formula; system; functional; remark; result
amorphous oxide of In and Ga in the atomic ratio 2:1; O atom (bonded to 2 In and 1 Ga at 1.84 to 2.15 Å), no defects, quench #6; HSE06 on r²SCAN geometries; "such values missed their lab check; a learned potential made the glass"; ¹⁷O quadrupolar coupling constant C_Q 5.36 MHz
amorphous Ga-Zn oxide (Ga:Zn = 2:1); "O atom (bonded to 2 Ga and 1 Zn; 3.36 Å from the defect) at an O vacancy (charge 0; the missing O was bonded to 2 Ga and 1 Zn; nearest metals Ga at 1.4 Å, Ga at 1.5 Å, Zn at 2.1 Å, Zn at 3.1 Å and Ga at 3.1 Å)"; LAK on r²SCAN geometries; "such values missed their lab check; a learned potential made the glass"; ¹⁷O quadrupolar coupling constant C_Q 5.57 MHz
amorphous oxide of In and Zn in the atomic ratio 1:2; "O atom (bonded to 2 In and 2 Zn; 3.58 Å from the defect) at an O vacancy holding one H (charge +1; as H on metal; the missing O was bonded to 1 In and 3 Zn; nearest metals Zn at 1.9 Å, Zn at 2.0 Å, In at 2.3 Å, Zn at 2.6 Å and Zn at 3.4 Å)"; DFT-r2SCAN; "such values missed their lab check; a learned potential made the glass"; "¹⁷O quadrupolar coupling constant C_Q -3.77 MHz; asymmetry parameter of the nuclear quadrupole interaction 0.57"
amorphous In-Ga-Zn oxide (In:Ga:Zn = 1:3:6); "O atom (of a hydroxyl; neighbours Zn at 1.96 Å (which has 5 O), Ga at 2.07 Å (4 O), Zn at 2.09 Å (4 O); H at 0.995 Å; 1.0 Å from the defect) at interstitial H (charge -1; as a hydroxyl; nearest metals Zn at 2.4 Å, In at 2.6 Å, Ga at 2.6 Å, Ga at 2.6 Å and Zn at 2.7 Å)"; LAK on r²SCAN geometries; "such values missed their lab check; a learned potential made the glass; metals trap two of the electrons, and in HSE06 such forms are almost never as stable as charge +1"; "¹⁷O quadrupolar coupling constant C_Q -3.84 MHz; asymmetry parameter of the nuclear quadrupole interaction 0.18"
amorphous oxide of In and Ga in the atomic ratio 1:1; O atom (bonded to 2 In and 1 Ga at 1.89 to 2.19 Å), no defects, quench #7; HSE06 on r²SCAN geometries; "such values missed their lab check; a learned potential made the glass"; ¹⁷O quadrupolar coupling constant C_Q 4.66 MHz
amorphous In-Ga oxide (In:Ga = 1:2); "O atom (bonded to 1 In and 3 Ga; to 3 Ga without the defect; 3.11 Å from the defect) at interstitial H (charge -1; as a hydroxyl; nearest metals Ga at 2.5 Å, Ga at 2.5 Å, Ga at 2.5 Å, Ga at 2.6 Å and In at 2.8 Å)"; HSE06 on r²SCAN geometries; "such values missed their lab check; a learned potential made the glass; metals trap two of the electrons, and in HSE06 such forms are almost never as stable as charge +1; includes a lasting rearrangement of the glass"; ¹⁷O quadrupolar coupling constant C_Q -2.57 MHz
amorphous In-Ga-Zn-O (In:Ga:Zn = 2:1:1); "O atom (bonded to 2 In and 1 Ga; 3.33 Å from the defect) at an O vacancy holding one H (charge -1; as H on metal; the missing O was bonded to 1 In, 1 Ga and 1 Zn; nearest metals Ga at 1.5 Å, In at 1.8 Å, Zn at 2.1 Å, In at 3.6 Å and In at 3.6 Å)"; DFT-r2SCAN; "such values missed their lab check; a learned potential made the glass; it may ionize in a larger cell; metals trap two of the electrons, and in HSE06 such forms are almost never as stable as charge +1"; "¹⁷O quadrupolar coupling constant C_Q 4.38 MHz; asymmetry parameter of the nuclear quadrupole interaction 0.68"
amorphous In-Ga-Zn-O (In:Ga:Zn = 3:2:1); O atom (bonded to 2 Ga and 1 Zn at 1.81 to 2.03 Å), no defects, quench #8; HSE06 on r²SCAN geometries; "such values missed their lab check; a learned potential made the glass"; ¹⁷O quadrupolar coupling constant C_Q 5.47 MHz
amorphous In-Ga-Zn-O (In:Ga:Zn = 4:1:1); "O atom (bonded to 2 In and 2 Ga; 2.75 Å from the defect) at an O vacancy holding one H (charge +1; as H on metal; the missing O was bonded to 2 In and 1 Ga; nearest metals Ga at 1.7 Å, In at 2.4 Å, In at 2.6 Å, In at 3.3 Å and In at 3.6 Å)"; LAK on r²SCAN geometries; "such values missed their lab check; a learned potential made the glass"; ¹⁷O quadrupolar coupling constant C_Q -1.09 MHz
amorphous In-Ga-Zn-O (In:Ga:Zn = 3:1:1); "O atom (bonded to 4 In; 2.86 Å from the defect) at interstitial H (charge -1; as a hydroxyl; nearest metals Ga at 2.4 Å, Zn at 2.5 Å, In at 2.6 Å, In at 2.8 Å and In at 2.9 Å)"; LAK on r²SCAN geometries; "such values missed their lab check; a learned potential made the glass; it may ionize in a larger cell; metals trap two of the electrons, and in HSE06 such forms are almost never as stable as charge +1; includes a lasting rearrangement of the glass; the sign means little, as η is near 1"; ¹⁷O quadrupolar coupling constant C_Q 2.57 MHz
amorphous In-Ga-Zn-O (In:Ga:Zn = 2:1:3); "O atom (bonded to 1 In and 3 Zn; 2.53 Å from the defect) at an O vacancy holding one H (charge -1; as H on metal; the missing O was bonded to 2 In and 2 Zn; nearest metals Zn at 1.5 Å, In at 1.7 Å, Zn at 2.1 Å, In at 2.5 Å and In at 3.5 Å)"; LAK on r²SCAN geometries; "such values missed their lab check; a learned potential made the glass; it may ionize in a larger cell; metals trap two of the electrons, and in HSE06 such forms are almost never as stable as charge +1"; ¹⁷O quadrupolar coupling constant C_Q -1.01 MHz
amorphous In-Ga-Zn-O (In:Ga:Zn = 2:3:1); "O atom (bonded to 1 In and 2 Ga; 2.78 Å from the defect) at interstitial H (charge +1; as a hydroxyl; nearest metals Ga at 2.4 Å, Ga at 2.5 Å, Ga at 2.6 Å, In at 2.8 Å and Zn at 2.8 Å)"; DFT-r2SCAN; "such values missed their lab check; a learned potential made the glass"; "¹⁷O quadrupolar coupling constant C_Q 4.65 MHz; asymmetry parameter of the nuclear quadrupole interaction 0.57"